DFT results

Task: estimate the r²SCAN result for a Zn atom (bonded to 4 O; 2.72 Å from the defect) at an O vacancy holding one H (charge -1; as H on metal; the missing O was bonded to 1 In, 1 Ga and 1 Zn; nearest metals Ga at 1.8 Å, Zn at 2.1 Å, In at 2.3 Å, Zn at 2.9 Å and Zn at 3.2 Å) in amorphous InGaZnO4 of low density (5.24 g/cm³) (remark: not checked against measurements; a learned potential made the glass; it may ionize in a larger cell; metals trap two of the electrons, and in HSE06 such forms are almost never as stable as charge +1; without the cell's charged background, about 0.2 eV higher per unit of positive charge; with the core hole its sign may differ).
Answer: Zn 1s BE shift (initial state only) vs. mean Zn BE of the defect-free film 0.42 eV and initial-state contribution to the Zn 1s binding energy shift, referenced to the same atom with no defect present 0.16 eV